Relaxed structures from a DFT study of Nb on Ta's site at the 1/2⟨111⟩ screw dislocation in Ta (Im-3m)

They can include metastable forms and reference structures, such as a clean host or a free molecule. Learned potentials proposed many of the starting structures, and made any amorphous part.

The defect in the dipole's cell (NbTa404), relaxed in PBEsol with the first 222 atoms held:
405
Lattice="20.1175 -20.9409 1.3583 20.1175 20.9409 -1.3583 0 0 8.5265" pbc="T T T"
Ta 20.804 17.443 -1.094
Ta 27.516 10.471 -0.531
Ta 15.443 8.143 -0.408
Ta 23.479 8.151 -0.363
Ta 15.443 12.799 -0.393
Ta 23.48 12.792 -0.355
Ta 19.458 5.823 -0.274
Ta 19.456 10.471 -0.34
Ta 23.482 3.508 -0.218
Ta 19.46 15.12 -0.248
Ta 19.476 1.164 -0.065
Ta 19.476 19.778 -0.01
Ta 10.098 3.543 0.249
Ta 4.705 -1.177 0.336
Ta 30.21 1.193 0.26
Ta 30.211 5.833 0.265
Ta 36.921 -1.159 0.41
Ta 11.452 -3.509 0.509
Ta 14.115 5.815 0.529
Ta 26.17 8.152 0.489
Ta 14.104 10.471 0.475
Ta 26.17 12.791 0.496
Ta 26.166 3.521 0.641
Ta 18.118 8.146 0.607
Ta 22.138 10.472 0.596
Ta 18.118 12.797 0.62
Ta 8.746 1.156 0.714
Ta 32.955 1.214 0.72
Ta 22.137 5.828 0.661
Ta 22.138 15.115 0.682
Ta 31.557 -5.825 0.795
Ta 18.129 3.491 0.756
Ta 18.13 17.451 0.797
Ta 7.401 -5.836 0.891
Ta 14.124 1.143 0.868
Ta 22.152 1.173 0.875
Ta 3.366 -3.504 1.169
Ta 35.57 -3.484 1.158
Ta 7.351 -1.213 1.179
Ta 31.56 -1.156 1.185
Ta 28.863 8.154 1.301
Ta 28.854 3.51 1.389
Ta 12.771 8.145 1.365
Ta 12.771 12.797 1.38
Ta 12.771 3.489 1.484
Ta 24.823 5.833 1.543
Ta 16.779 10.472 1.513
Ta 24.824 10.471 1.48
Ta 10.095 -5.832 1.634
Ta 30.208 -3.543 1.65
Ta 10.096 -1.192 1.639
Ta 16.785 5.818 1.579
Ta 20.797 8.15 1.568
Ta 20.796 12.794 1.581
Ta 16.786 15.125 1.607
Ta 24.825 15.109 1.56
Ta 20.803 3.499 1.711
Ta 20.804 17.443 1.748
Ta 16.803 1.158 1.829
Ta 24.821 1.179 1.782
Ta 34.231 -5.815 1.916
Ta 6.049 -3.521 2.023
Ta 31.567 3.509 1.977
Ta 12.84 -1.213 2.105
Ta 28.862 -1.151 2.151
Ta 11.442 5.825 2.249
Ta 2.035 -1.172 2.281
Ta 34.24 -1.143 2.297
Ta 27.516 10.471 2.311
Ta 27.517 5.838 2.362
Ta 15.443 8.143 2.435
Ta 15.443 12.799 2.449
Ta 23.479 8.151 2.48
Ta 19.456 10.471 2.502
Ta 23.48 12.792 2.488
Ta 11.444 1.152 2.59
Ta 27.466 1.213 2.636
Ta 15.453 3.483 2.594
Ta 23.482 3.508 2.624
Ta 19.458 5.823 2.568
Ta 19.46 15.12 2.594
Ta 8.746 -8.153 2.663
Ta 8.739 -3.509 2.764
Ta 19.476 1.164 2.777
Ta 19.476 19.778 2.833
Ta 32.885 -3.49 2.888
Ta 30.21 1.193 3.102
Ta 10.098 3.543 3.091
Ta 30.211 5.833 3.107
Ta 4.705 -1.177 3.178
Ta 36.921 -1.159 3.252
Ta 26.17 8.152 3.331
Ta 14.104 10.471 3.317
Ta 26.17 12.791 3.339
Ta 11.452 -3.509 3.352
Ta 14.115 5.815 3.371
Ta 18.118 8.146 3.449
Ta 22.138 10.472 3.438
Ta 26.166 3.521 3.483
Ta 22.137 5.828 3.503
Ta 18.118 12.796 3.462
Ta 22.138 15.115 3.524
Ta 31.557 -5.825 3.637
Ta 8.746 1.156 3.556
Ta 32.955 1.214 3.562
Ta 18.129 3.491 3.598
Ta 18.13 17.451 3.639
Ta 7.401 -5.836 3.733
Ta 14.124 1.143 3.71
Ta 22.152 1.173 3.717
Ta 3.366 -3.504 4.011
Ta 35.569 -3.484 4
Ta 7.351 -1.213 4.021
Ta 31.56 -1.156 4.027
Ta 28.863 8.154 4.143
Ta 28.854 3.51 4.232
Ta 12.771 8.145 4.207
Ta 12.771 12.797 4.222
Ta 12.771 3.489 4.326
Ta 24.824 10.471 4.322
Ta 16.785 5.818 4.422
Ta 24.823 5.833 4.386
Ta 20.797 8.15 4.41
Ta 16.779 10.472 4.355
Ta 20.796 12.794 4.423
Ta 16.786 15.125 4.449
Ta 24.825 15.109 4.402
Ta 10.095 -5.832 4.476
Ta 30.208 -3.543 4.492
Ta 10.096 -1.192 4.481
Ta 24.821 1.179 4.624
Ta 20.803 3.499 4.553
Ta 20.804 17.443 4.59
Ta 16.803 1.158 4.671
Ta 34.231 -5.815 4.759
Ta 31.567 3.509 4.819
Ta 6.049 -3.521 4.865
Ta 12.84 -1.213 4.947
Ta 28.862 -1.152 4.993
Ta 2.035 -1.172 5.123
Ta 34.24 -1.143 5.139
Ta 11.441 5.825 5.091
Ta 27.517 5.837 5.204
Ta 27.516 10.471 5.153
Ta 15.443 8.143 5.277
Ta 23.479 8.151 5.322
Ta 19.456 10.471 5.344
Ta 15.443 12.799 5.292
Ta 23.48 12.792 5.33
Ta 11.444 1.152 5.432
Ta 15.453 3.483 5.436
Ta 19.458 5.823 5.41
Ta 19.46 15.12 5.436
Ta 8.746 -8.153 5.505
Ta 27.466 1.213 5.478
Ta 23.482 3.508 5.466
Ta 8.739 -3.509 5.606
Ta 19.476 1.164 5.619
Ta 32.885 -3.489 5.73
Ta 19.476 19.778 5.675
Ta 30.21 1.193 5.944
Ta 10.098 3.543 5.934
Ta 30.211 5.833 5.949
Ta 4.705 -1.177 6.02
Ta 36.921 -1.159 6.094
Ta 11.452 -3.509 6.194
Ta 14.115 5.815 6.213
Ta 26.17 8.152 6.173
Ta 14.104 10.471 6.159
Ta 26.17 12.791 6.181
Ta 26.166 3.521 6.325
Ta 22.137 5.828 6.345
Ta 18.118 8.146 6.291
Ta 22.138 10.472 6.28
Ta 18.118 12.796 6.304
Ta 8.746 1.156 6.398
Ta 32.955 1.214 6.405
Ta 18.129 3.491 6.441
Ta 22.138 15.115 6.365
Ta 31.557 -5.825 6.479
Ta 18.13 17.451 6.481
Ta 7.401 -5.836 6.575
Ta 14.124 1.143 6.553
Ta 22.152 1.173 6.559
Ta 35.569 -3.484 6.842
Ta 3.366 -3.504 6.854
Ta 7.351 -1.213 6.863
Ta 31.56 -1.156 6.869
Ta 12.771 8.145 7.049
Ta 28.863 8.154 6.985
Ta 28.854 3.51 7.073
Ta 12.771 12.797 7.063
Ta 12.771 3.489 7.168
Ta 24.823 5.833 7.227
Ta 16.779 10.472 7.197
Ta 24.824 10.471 7.163
Ta 24.825 15.109 7.244
Ta 10.095 -5.832 7.318
Ta 30.208 -3.543 7.334
Ta 10.096 -1.192 7.323
Ta 16.785 5.818 7.263
Ta 20.797 8.15 7.252
Ta 20.796 12.794 7.264
Ta 16.786 15.125 7.291
Ta 20.803 3.499 7.395
Ta 16.803 1.158 7.513
Ta 24.821 1.179 7.466
Ta 34.231 -5.815 7.6
Ta 6.049 -3.521 7.707
Ta 31.567 3.509 7.661
Ta 12.839 -1.213 7.789
Ta 28.862 -1.152 7.835
Ta 11.442 5.825 7.933
Ta 2.035 -1.172 7.965
Ta 34.24 -1.143 7.981
Ta 27.517 5.838 8.046
Ta 8.746 -8.153 8.347
Ta 11.444 1.152 8.274
Ta 27.466 1.213 8.32
Ta 15.453 3.483 8.277
Ta 8.739 -3.509 8.448
Ta 32.885 -3.489 8.572
Ta 11.43 10.471 -0.602
Ta 34.257 3.521 -0.124
Ta 6.076 5.815 -0.017
Ta 15.485 -1.179 0.117
Ta 10.095 8.146 0.263
Ta 27.536 -3.488 0.415
Ta 27.535 -8.144 0.534
Ta 11.442 -8.153 0.599
Ta 4.736 3.486 0.741
Ta 18.154 -1.172 1.024
Ta 26.182 -1.142 1.031
Ta 32.905 5.837 1.008
Ta 22.177 -3.489 1.144
Ta 8.749 5.826 1.104
Ta 18.168 -15.113 1.217
Ta 18.169 -5.828 1.238
Ta 22.186 -12.794 1.284
Ta 18.17 -10.471 1.309
Ta 22.187 -8.147 1.298
Ta 14.14 -3.52 1.258
Ta 14.135 -12.789 1.403
Ta 26.201 -10.471 1.424
Ta 14.134 -8.151 1.411
Ta 26.191 -5.814 1.37
Ta 3.385 1.16 1.489
Ta 10.094 -10.47 1.629
Ta 30.212 -8.145 1.636
Ta 35.601 1.178 1.563
Ta 20.829 -19.777 1.909
Ta 7.421 3.49 1.853
Ta 20.829 -1.164 1.964
Ta 16.822 -17.436 2.087
Ta 20.847 -15.121 2.146
Ta 16.823 -3.507 2.116
Ta 24.853 -3.483 2.148
Ta 31.56 8.154 2.078
Ta 20.85 -10.47 2.246
Ta 20.848 -5.82 2.172
Ta 11.43 10.471 2.241
Ta 16.823 -12.791 2.253
Ta 24.863 -12.801 2.291
Ta 16.824 -8.151 2.261
Ta 24.863 -8.14 2.306
Ta 12.79 -10.47 2.43
Ta 12.789 -5.837 2.379
Ta 6.066 1.143 2.444
Ta 28.876 -10.47 2.5
Ta 28.864 -5.825 2.493
Ta 38.271 1.173 2.46
Ta 34.257 3.522 2.718
Ta 6.074 5.816 2.825
Ta 23.503 -1.158 2.912
Ta 19.501 -17.441 2.993
Ta 19.502 -3.499 3.03
Ta 15.485 -1.179 2.959
Ta 23.518 -15.122 3.136
Ta 10.094 8.146 3.105
Ta 15.481 -15.108 3.18
Ta 19.503 -12.803 3.151
Ta 23.538 -10.471 3.218
Ta 19.503 -8.139 3.164
Ta 15.483 -5.833 3.197
Ta 23.519 -5.819 3.164
Ta 15.484 -10.47 3.263
Ta 27.535 -3.488 3.257
Ta 27.535 -12.796 3.361
Ta 11.443 -8.153 3.44
Ta 27.534 -8.145 3.376
Ta 4.737 3.485 3.583
Ta 32.905 5.837 3.85
Ta 22.175 -17.45 3.945
Ta 18.154 -1.172 3.866
Ta 26.182 -1.142 3.873
Ta 8.749 5.825 3.946
Ta 22.176 -3.49 3.986
Ta 18.166 -15.116 4.061
Ta 22.183 -12.787 4.125
Ta 18.177 -10.471 4.149
Ta 22.183 -8.154 4.138
Ta 18.167 -5.825 4.081
Ta 14.141 -3.52 4.1
Ta 14.136 -12.79 4.245
Ta 26.191 -5.815 4.212
Ta 26.204 -10.47 4.268
Ta 14.136 -8.151 4.253
Ta 3.385 1.16 4.331
Ta 35.601 1.178 4.405
Ta 10.094 -10.47 4.471
Ta 30.211 -8.145 4.478
Ta 7.421 3.49 4.695
Ta 20.829 -19.777 4.751
Ta 20.829 -1.164 4.806
Ta 16.822 -17.436 4.93
Ta 31.56 8.154 4.92
Ta 20.846 -15.115 4.989
Ta 20.847 -5.825 5.015
Ta 16.824 -3.507 4.959
Ta 24.853 -3.483 4.99
Ta 16.828 -12.79 5.096
Ta 24.86 -12.797 5.134
Nb 20.848 -10.47 5.082
Ta 16.829 -8.152 5.104
Ta 24.859 -8.145 5.149
Ta 11.43 10.471 5.083
Ta 12.788 -5.837 5.221
Ta 12.789 -10.47 5.272
Ta 28.875 -10.47 5.342
Ta 28.864 -5.824 5.334
Ta 6.066 1.144 5.286
Ta 38.271 1.173 5.302
Ta 34.257 3.521 5.56
Ta 6.074 5.815 5.667
Ta 19.502 -17.441 5.835
Ta 15.485 -1.179 5.801
Ta 23.502 -1.158 5.754
Ta 19.503 -3.499 5.872
Ta 10.094 8.146 5.947
Ta 15.481 -15.108 6.023
Ta 23.521 -15.126 5.976
Ta 19.514 -12.784 5.999
Ta 19.513 -8.157 6.012
Ta 15.483 -5.833 6.039
Ta 23.521 -5.815 6.003
Ta 15.479 -10.47 6.103
Ta 23.517 -10.471 6.067
Ta 27.535 -3.489 6.099
Ta 27.534 -12.796 6.203
Ta 27.534 -8.144 6.218
Ta 11.442 -8.153 6.283
Ta 4.737 3.485 6.426
Ta 18.154 -1.172 6.708
Ta 26.182 -1.142 6.715
Ta 32.905 5.837 6.692
Ta 22.176 -17.45 6.787
Ta 22.177 -3.49 6.828
Ta 8.749 5.826 6.788
Ta 18.168 -15.112 6.9
Ta 18.17 -5.83 6.921
Ta 14.141 -3.52 6.943
Ta 22.194 -12.806 6.973
Ta 18.155 -10.471 6.998
Ta 22.194 -8.135 6.986
Ta 14.135 -12.789 7.087
Ta 26.199 -10.47 7.107
Ta 14.135 -8.151 7.095
Ta 26.191 -5.814 7.054
Ta 3.385 1.159 7.173
Ta 35.601 1.178 7.247
Ta 10.094 -10.47 7.313
Ta 30.212 -8.145 7.32
Ta 7.422 3.49 7.537
Ta 20.829 -19.777 7.592
Ta 20.829 -1.164 7.648
Ta 16.823 -17.435 7.772
Ta 20.844 -15.121 7.832
Ta 16.824 -3.508 7.801
Ta 24.853 -3.482 7.833
Ta 31.559 8.154 7.762
Ta 16.824 -12.794 7.939
Ta 20.849 -10.471 7.917
Ta 16.825 -8.148 7.947
Ta 20.845 -5.82 7.858
Ta 24.865 -12.798 7.977
Ta 24.865 -8.143 7.992
Ta 12.788 -10.47 8.115
Ta 12.789 -5.837 8.063
Ta 6.066 1.144 8.128
Ta 38.271 1.172 8.144
Ta 28.874 -10.47 8.184
Ta 28.864 -5.825 8.176
Ta 23.502 -1.157 8.597
Ta 19.501 -17.442 8.677
Ta 19.502 -3.498 8.714
Ta 23.519 -15.124 8.82
Ta 19.51 -12.791 8.84
Ta 23.52 -5.818 8.847
Ta 15.481 -15.109 8.865
Ta 15.482 -10.47 8.946
Ta 23.525 -10.471 8.908
Ta 19.51 -8.151 8.852
Ta 15.482 -5.832 8.882
Ta 27.536 -12.797 9.045
Ta 22.175 -17.451 9.629
